Simulation summary

Mo(111) with adsorbed NH3; rev-vdW-DF2; ΔE_ZPE upon adsorption 0.09 eV; net adsorbate charge (Bader partitioning of the electron density) 0.04 e; work function change upon adsorption at one adsorbate per 1.2 nm² -0.63 eV; highest adsorbate normal-mode frequency (harmonic approximation) 3438 cm⁻¹
adsorbed cyclo-CH2CH2CH2CH2CH2CH2 on the (0001) surface of ruthenium; rev-vdW-DF2; ΔE_ZPE upon adsorption -0.09 eV; net adsorbate charge (Bader partitioning of the electron density) 0.04 e; work function change upon adsorption at one adsorbate per 1.02 nm² -0.94 eV; highest adsorbate normal-mode frequency (harmonic approximation) 2973 cm⁻¹
atomic I adsorbed on Si-terminated hexagonal MoSi2(10-11); rev-vdW-DF2 (remark: the surface itself rearranges); ΔE_ZPE upon adsorption 0.02 eV; net adsorbate charge (Bader partitioning of the electron density) -0.37 e; work function change upon adsorption at one adsorbate per 1.07 nm² -0.22 eV; highest adsorbate normal-mode frequency (harmonic approximation) 115 cm⁻¹
adsorbed SiHI3 on Ni/Si-terminated NiSi(111); rev-vdW-DF2; ΔE_ZPE upon adsorption -0.03 eV; net adsorbate charge (Bader partitioning of the electron density) -0.04 e; work function change upon adsorption at one adsorbate per 1.16 nm² -0.37 eV; highest adsorbate normal-mode frequency (harmonic approximation) 1680 cm⁻¹